Simulation summary

We ran r²SCAN+rVV10 on ZrO2 in the polar orthorhombic Pca2_1 phase ((101) growth plane, -1% biaxial strain) and found that its average QTAIM atomic charge of Zr is 2.69 e and its average QTAIM atomic charge of O is -1.34 e.